Calculated properties

Compound & Symmetry & System & Theory & Remark & Result \\
\hline
Ca$_2$Sn$_3$O$_8$ & C2/m & +2% uniaxial strain along [010], other dimensions held & PBEsol & - & energy relative to the unstrained cell 3.756 meV/atom; uniaxial stress, positive in tension 4.285 GPa \\
Na$_2$ThAs$_2$ & P$\bar{3}$m1 & -1.2% biaxial strain in the (11-20) plane & PBEsol & - & energy relative to the unstrained cell 2.073 meV/atom; mean in-plane stress, positive in tension -1.092 GPa \\
Pb$_2$SnSTe$_2$ & P3m1 & +0.8% biaxial strain in the (0001) plane & PBEsol & - & energy relative to the unstrained cell 0.820 meV/atom; mean in-plane stress, positive in tension 0.546 GPa \\
BeO & P4$_2$/mnm & -0.5% uniaxial strain along [001] & PBEsol & - & energy relative to the unstrained cell 0.277 meV/atom; uniaxial stress, positive in tension -2.061 GPa \\
InGa$_2$P$_2$As & I$\bar{4}$m2 & +1.2% biaxial strain in the (001) plane & optB88-vdW & - & energy relative to the unstrained cell 2.082 meV/atom; mean in-plane stress, positive in tension 1.189 GPa \\
AgCuZnGeTe$_4$ & I$\bar{4}$ & -1.5% biaxial strain in the (001) plane & HSE06 & - & energy relative to the unstrained cell 2.528 meV/atom; mean in-plane stress, positive in tension -0.934 GPa \\
CeSnO$_4$ & P4/mmm & -3% biaxial strain in the (001) plane & PBEsol & - & energy relative to the unstrained cell 32.30 meV/atom; mean in-plane stress, positive in tension -14.35 GPa \\
RbMgH$_2$F & P4/mmm & +0.75% uniaxial strain along [110] & r2SCAN+D4+SOC & - & energy relative to the unstrained cell 0.208 meV/atom; uniaxial stress, positive in tension 0.652 GPa \\
ordered Sn$_{0.5}$Ge$_{0.25}$Si$_{0.25}$ & Pmm2 & -0.75% biaxial strain in the (001) plane & GFN1-xTB (tight binding) & - & energy relative to the unstrained cell 0.786 meV/atom; mean in-plane stress, positive in tension -0.568 GPa \\
Mg$_2$ZnO$_3$ & Immm & +0.8% uniaxial strain along [001] & r2SCAN & - & energy relative to the unstrained cell 0.523 meV/atom; uniaxial stress, positive in tension 2.285 GPa \\
Pb$_2$SnS$_3$ & Immm & +0.5% biaxial strain in the (010) plane & AM05 & - & energy relative to the unstrained cell 0.602 meV/atom; mean in-plane stress, positive in tension 0.740 GPa \\
3C-AlN & - & +1.5% uniaxial strain along [111] & PET-OMat-S (machine-learned potential) & - & energy relative to the unstrained cell 2.944 meV/atom; uniaxial stress, positive in tension 5.955 GPa \\
Ba$_3$Zr$_2$PbO$_9$ & P$\bar{3}$m1 & -2.25% biaxial strain in the (0001) plane & PBEsol & - & energy relative to the unstrained cell 13.19 meV/atom; mean in-plane stress, positive in tension -6.423 GPa \\
ScI$_3$ & R$\bar{3}$ & +3% biaxial strain in the (0001) plane, other dimensions held & r2SCAN+D3(BJ) & - & energy relative to the unstrained cell 8.568 meV/atom; mean in-plane stress, positive in tension 1.115 GPa \\
ZrRhSb & F-43m & +1.5% biaxial strain in the (110) plane & r2SCAN & - & energy relative to the unstrained cell 7.036 meV/atom; mean in-plane stress, positive in tension 3.594 GPa \\
NaBO$_2$ & Cmc2$_1$ & +3% uniaxial strain along [010] & PET-OMat-S+D3(BJ) (machine-learned potential) & doubtful: it relaxed to a cell whose proportions differ from the given one's by over 8% & energy relative to the unstrained cell 2.885 meV/atom; uniaxial stress, positive in tension 2.506 GPa \\
GaBr2I & P63/mmc & -0.5% biaxial strain in the (11-20) plane & WC & - & energy relative to the unstrained cell 0.061 meV/atom; mean in-plane stress, positive in tension -0.051 GPa \\
3R-WS$_2$ & - & +1% uniaxial strain along [11-20], other dimensions held & r2SCAN+rVV10 & - & energy relative to the unstrained cell 1.361 meV/atom; uniaxial stress, positive in tension 2.489 GPa \\
Ga$_5$N$_3$As$_2$ & R3m & +1% biaxial strain in the (10-10) plane & PBEsol0 & - & energy relative to the unstrained cell 2.297 meV/atom; mean in-plane stress, positive in tension 2.579 GPa \\
zinc blende MgSe & F$\bar{4}$3m & +1.2% biaxial strain in the (111) plane & PBEsol & - & energy relative to the unstrained cell 1.863 meV/atom; mean in-plane stress, positive in tension 0.968 GPa \\
MgCdZn$_2$O$_4$ & I$\bar{4}$m2 & +3% biaxial strain in the (001) plane & LDA & - & energy relative to the unstrained cell 15.49 meV/atom; mean in-plane stress, positive in tension 7.553 GPa \\
CaMg$_2$CdO$_4$ & Cmmm & +3% biaxial strain in the (001) plane, other dimensions held & r2SCAN & - & energy relative to the unstrained cell 20.89 meV/atom; mean in-plane stress, positive in tension 8.953 GPa \\
HgTe & F$\bar{4}$3m & +1.2% biaxial strain in the (001) plane & rVV10 & - & energy relative to the unstrained cell 0.816 meV/atom; mean in-plane stress, positive in tension 0.305 GPa \\
Al$_4$NP$_2$As & Pmm2 & +1% uniaxial strain along [001], other dimensions held & GFN1-xTB (tight binding) & - & energy relative to the unstrained cell 0.572 meV/atom; uniaxial stress, positive in tension 0.950 GPa \\